NiVSe2 in P2/c, No. 13
functional: r²SCAN
maximum local magnetic moment: 2.24 μ_B
magnetization: 0.00 T

LiLuS2 in R-3m, No. 166
functional: DD-RSH-CAM with spin-orbit coupling
calculated band gap E_g: 3.52 eV

K3Mg4Se4Br3 in Pmc21, No. 26
functional: r²SCAN
mean atomic volume: 30.0 Å^3/atom

Cu2S in P4212, No. 90
functional: r2SCAN+rVV10
calculated smallest direct bandgap minus fundamental bandgap of an isolated layer: 0.00 eV
isolated-layer ionization energy IE (work function if metallic): 5.48 eV
vacuum level offset ΔE_vac between the two sides of an isolated layer: 0.00 eV
calculated band gap increase from bulk to freestanding monolayer: 0.09 eV
2D magnetization M_2D of a freestanding layer: 0 μB per nm²

GaNbBr8 in Pmmn, No. 59
functional: HSE
calculated band gap E_g: 2.41 eV

SrBi3 in Pm-3m, No. 221
functional: r²SCAN
E_f: -0.48 eV atom⁻¹

LaAuO in R-3m
functional: r2SCAN+rVV10
mean atomic volume: 21.1 Å^3/atom

LiVO(PO4) in P1, No. 1
functional: r2SCAN+U
ρ_calc: 3.32 g/cc

Hg3Te2Cl2 in I213, No. 199
functional: r2SCAN+D3
E_f: -0.55 eV atom⁻¹

Li2Fe2TeSe3 in C2, No. 5
functional: r²SCAN
maximal altermagnetic spin-splitting energy: 0.33 eV
average altermagnetic spin splitting: 0.099 eV
stabilization energy of the best altermagnetic state over the best non-altermagnetic state: 73.0 meV per magnetic atom

Pb2PdI6 in P21/c
functional: r2SCAN+rVV10
ρ_calc: 6.55 g/cc
E_hull (compound itself excluded from the hull): 61 meV atom⁻¹
E_coh: 2.67 eV atom⁻¹

Mg5(OH)10·18H2O in P1, No. 1
functional: r2SCAN+rVV10
E_hull (compound itself excluded from the hull): 24 meV atom⁻¹

CsTlCl3 in P21/c
functional: r2SCAN+rVV10
magnetic moment per atom: 0.00 μB per atom

YRh4Al4 in P4/nmm, No. 129
functional: the learned potential PET-MAD, at its own relaxed structure and not DFT's
volume V after geometry optimisation with a machine-learned force field: 15.77 Å^3/atom
MLIP formation energy (MLIP-relaxed structures): -1.040 eV atom⁻¹
MLIP energy above competing phases (MLIP-relaxed structures): 58 meV atom⁻¹

YNi4In in F-43m, No. 216
functional: r²SCAN
magnetic moment per atom: 0.00 μB per atom

CaEuPb in Pnma, No. 62
functional: r²SCAN
maximum local magnetic moment: 6.98 μ_B
magnetization: 0.00 T
magnitude of the spin polarization at the Fermi level: 0.0 %
E(lowest non-FM order) − E(FM): -1 meV per magnetic atom